Simulation summary

sodium hexafluorophosphate(001) slab (Fm-3m), d_slab = 7.8 Å by DFT-PBEsol → theoretical smallest direct gap 7.218 eV
ZnCdIn4S8 (F-43m) by DFT-r2SCAN → electron effective mass 0.14 m_e
NdBi2O4Br (P4/mmm), Ge on the Bi site (Ge(Bi)), substituted fraction x = 1/8 by DFT-r2SCAN → density of states within about 0.4 eV of the Fermi level 0.414 states/eV per atom, spin polarisation near the Fermi level 95.40 %, net spin moment of the cell 11 μB, largest spin moment on one atom 2.551 μB
Cs3HF2(001) slab (Immm), d_slab = 12.8 Å by DFT-r2SCAN → ionization potential 3.25 eV
Ba2BiTaO6 (Pm), neutral O interstitial (O(i)), vs. pure elements, 30 atoms/cell by revPBE (remark: doubtful: it includes the strain energy of another functional's geometry) → formation energy -0.37 eV
nickel(110) slab, d_slab = 18.4 Å by DFT-PBEsol → magnetic moment 0.65 μB/atom
Cd3HgZnTe5(010) slab (Cm), d_slab = 6.8 Å by PET-OMat-S (machine-learned potential) → surface energy 0.19 J/m2
La2B4O8BrCl (P1) by DFT-PBEsol → volume 13.5 Å³/atom
Cs6CuAgO2 (P-6m2) by DFT-PBEsol (remark: doubtful) → hole mass (harmonic mean over directions) 1.491 m_e
Ac2O2BrCl (P4mm) by DFT-r2SCAN → volume 22.6 Å³/atom
NaBi (P4/mmm) by DFT-PBE → density of states within about 0.2 eV of the Fermi level 0.416 states/eV per atom, mean Fermi velocity 9.549 10⁵ m/s
matlockite-type PbFBr(100) slab, d_slab = 6.2 Å by DFT-PBEsol → ionization potential 5.88 eV